Rb4Ta2S11 [Pca21] | r2SCAN+rVV10 | atomic volume: 27 Å^3/atom